First-principles data

silicon-I, complex of a substitutional tin impurity and a substitutional indium impurity, charge 0, spin 1/2, about C3v symmetry, nucleus: Si with 3 Si at 2.34 to 2.35 Å and 1 Sn at 2.52 Å, 2.52 Å from the atom with the most spin, mean of 3 alike by PBEsol on HSE06 geometries (remark: the isotropic part lacks core polarization) => isotropic ²⁹Si hyperfine coupling a 0.88 MHz, axial ²⁹Si hyperfine coupling b (A∥ = a + 2b) -3.21 MHz